DFT results

1. a shorted capacitor of tetragonal (P4mm) BaTiO3 (001) between Pt(001) electrodes, 17 cation planes thick, ending in BaO, fcc Pt strained to fit the film, abrupt single-domain model, with La in place of all the outermost cations at its top interface, polarized away from the top interface, reached by spontaneous reversal from the opposite polarity, at the interface that the polarization points toward: r2SCAN+rVV10 (remark: not checked against measurements) number of contacts per unit area between film Ba and electrode Pt atoms 31.8 per nm², shortest contact distance between film Ba and electrode Pt atoms 3.17 angstrom, mean contact distance d(Ba_film–Pt_electrode) 3.98 angstrom